Simulation summary

| Formula | Symmetry | System | Functional | Remark | Result |
|---|---|---|---|---|---|
| zircon-type ScVO₄ | I4₁/amd | Y dopant on a vanadium site, 1/6 substitution | GGA-PBEsol | - | substitutional energy 2.87 eV |
| LaCu₃Ge₂ (101̄0) | P6₃/mmc | 10.6 Å thick layer | LDA | - | vacuum work function 4.49 eV |
| Ra₂SrPtO₆ (110) | Fm3̄m | 6.1 Å thick layer | HSE06 | doubtful | theoretical energy band gap 0.59 eV |
| Sr₈Ca (100) | I4/mmm | 12.4 Å thick layer | PET-OMat-S (machine-learned potential) | - | specific surface energy 0.34 J m⁻² |
| Al₂BP₂As | I4̄m2 | Sb dopant on a P site, 1/18 substitution | r²SCAN | - | lattice parameter a 3.675 Å; unit cell dimension c 16.32 Å; average distance from the dopant site to its 4 nearest neighbors 2.438 Å; ΔV_atom/V_atom 1.438 % |
| NpCl₃ (0001) | P6₃/m | 6.3 Å thick layer | GGA-PBEsol | - | electron affinity 4.11 eV |
| ZrPo (101̄0) | P6₃/mmc | 6.5 Å thick layer | r²SCAN | - | specific surface energy 0.18 J m⁻² |
| Rb₂MgZn₂Se₄ | C2/m | - | GGA-PBEsol | without LO-TO splitting | highest phonon wavenumber at q = 0 (without LO–TO splitting) 272 1/cm |
| Rh₃CoAl₄ | P4/mmm | Ga dopant on an Al site (8-fold site), 1/16 substitution | HSE06 | - | D(E) averaged from about 0.4 eV below to about 0.4 eV above EF 0.167 states/eV per atom; DOS spin polarization near EF 30.54 %; total spin magnetic moment of the cell 3.999 μ_B; largest atomic spin magnetic moment 1.373 μ_B |
| BaCaAsF | - | film, in (101) orientation,, slab thickness of about 8 Å, indexed in the ordered cell, Ca atoms nearest the surface replaced with Zn | sX-LDA | - | theoretical energy band gap 1.27 eV |
| TlInF₃ | C2/m | - | GGA-PBEsol | - | electron effective mass m* 0.51 m0 |
| SrMg2Au | Cmcm | - | MACE-MPA-0 (machine-learned potential) | - | formation energy per atom -0.48 eV atom⁻¹ |